| Formula | Space group | Case | Functional | Remark | Result | experiment |
|---|---|---|---|---|---|---|
| Al3ScC3 | P6_3/mmc | neutral interstitial hydrogen, 56-atom cell, from the pure elements | MACE-MPA-0 (machine-learned potential) | - | defect formation energy 0.47 eV | - |
| ordered PbZr0.5Ti0.5O3 | Amm2 | - | PBE | doubtful | hole mass (harmonic mean over directions) 0.613 m_e | - |
| Zn3STe2 (100) | I-4m2 | 6.3 Å film | PBEsol | - | ionization potential 5.25 eV | - |
| ZrN (10-10) | P6_3/mmc | 11.0 Å film | r2SCAN | - | density of states within about 0.2 eV of the Fermi level 0.335 states/eV per atom | - |
| rutile RuO2 | - | - | MACE-MPA-0 (machine-learned potential) | - | energy of formation -1.17 eV per atom | formation enthalpy -305 kJ/mol |
| Ge4S2TeSe | Pc | - | PET-MAD-S 1.6 (machine-learned potential) | doubtful: it includes the strain energy of another functional's geometry | energy of formation -0.15 eV per atom | - |
| ordered SrZr0.5Ti0.5O3 | I4/m | - | r²SCAN+rVV10 | doubtful: it includes the strain energy of another functional's geometry | energy of formation -3.61 eV per atom | - |
| AlB2P3 (110) | Cmc2_1 | 10.3 Å film | r²SCAN+D4 | doubtful: it includes the strain energy of another functional's geometry | surface energy 1.40 J/m² | - |
| ordered Cd0.25Zn0.75S | - | film with its surfaces parallel to the (11-20) planes, about 8 Å thick (on the ordered crystal's own axes), with Te for the outermost S | PBE | - | electron affinity 3.73 eV | - |
| costibite CoSbS (100) | - | 5.4 Å film | PBE | - | work function 4.59 eV | - |
| NiRuSi4 (101) | P4/mmm | 6.4 Å film | PBEsol | - | surface energy 1.29 J/m² | - |
| WTaS2Se2 | P3m1 | substitutional bromine on the selenium site (next to 3 W), 1 in 8 | PBE+D3(BJ) | - | lattice constant a 3.285 Å; lattice constant c 12.23 Å; mean distance from the doped site to its 3 nearest neighbours 2.601 Å; change in volume per atom -1.309 % | - |
| L12 Pd3Lu | - | neutral palladium on the lutetium site, 32-atom cell, Pd-rich | r2SCAN | - | defect formation energy 0.34 eV | - |
| BiSbSe2I2 | Pmc2_1 | two-dimensional crystal, 1 layer | PBE+D3(BJ) | - | calculated smallest direct gap 1.596 eV | - |
| TaNbN2 | P-6m2 | (11-20) surface, 4.5 Å film | PBE | - | mean distance to the nearest neighbour 2.033 Å; distance between the film's outermost nuclei 2.944 Å; shortest distance between two atoms 1.993 Å | - |
| Co4Cu | Immm | (001) surface, 12.2 Å film | PBE | - | work function 4.01 eV | - |